Simulation summary

r2SCAN+U shifted to the HSE06 gap run on SnIn₂MnO₆ in R3 finished: refractive index for 589 nm light polarised normal to the c axis = 2.09, refractive index at 589 nm for light polarized along c = 2.05